At the r2SCAN level, Si substituting for C (next to 3 Ta and 3 V) in TaNbVC2 (space group R3m) (1 in 14) shows a DOS within ~0.4 eV of E_F of 0.407 states/eV per atom. According to r2SCAN, a Mo substitutional on Hf in Pd9NbHf2 (space group P4/mmm, tetragonal) (1 of 4 replaced) has a DOS within ~0.4 eV of E_F of 0.460 states/eV per atom, a spin polarization near E_F of 40.39 %, a total magnetization of the cell of 4.423 μB and a largest local magnetic moment (spin contribution) of 2.617 μB.